compound & space group & theory & E_f [eV per atom] \\
\hline
Sc5P2S4 & C2/m & r2SCAN meta-GGA & -2.0 \\